Formula	Space group	Method	Result
ordered Mg0.25Cd0.75O	#47	r2SCAN	11 component of the elastic stiffness tensor in Voigt notation 235 GPa; 12 component of the elastic stiffness tensor in Voigt notation 107 GPa; 13 component of the elastic stiffness tensor in Voigt notation 103 GPa; 22 component of the elastic stiffness tensor in Voigt notation 229 GPa; 23 component of the elastic stiffness tensor in Voigt notation 117 GPa; 33 component of the elastic stiffness tensor in Voigt notation 242 GPa
Cd2CoNpO6	#14	r²SCAN+U	mh* (6° from c*) 2.0 m₀; hole mass 6° off the a-axis 2.9 m₀; hole effective mass along the b axis 3.6 m₀